Computed values

Formula	Space group	Case	Method	Calculated bandgap energy [eV]	observed
AgCuSe3	C2	-	PBEsol+DMFT	0.00	-
ordered Hg0.25Zn0.75S	P3m1	+2% equibiaxial strain in (0001), other strain components zero	GW (G0W0 from r2SCAN)	1.86	-
BiCuTe	C2/c	at the lattice parameters of AuBiTe	HSE	0.20	-
Mn4Fe5Si3	Imm2	-	HISS	0.00	-
Cu2HgTiS4	I-42m	+2.25% uniaxial strain along [100], other dimensions held	GGA-PBEsol	0.28	-
In4Sn4SbP3	P-43m	-	HSE	0.00	-
BiScNa2Se2S2	P2/m	-	rev-vdW-DF2	1.59	-
Nb2Zr2C3	C2/m	-	HSE	0.00	-
NiAs-type aluminum arsenide	P6_3/mmc	-	r2SCAN-L	0.00	AlAs (cubic, F-43m): band gap 2.16 eV (indirect)
ordered ZnGa0.5In0.5	Pmma	-	DFT-LDA	0.00	-
Ta5W4Mo	P4/mmm	+1.5% uniaxial strain along [110]	HSE	0.00	-
Ir2GaHf	Fm-3m	at the lattice parameters of HfMnIr2	HSE03	0.00	-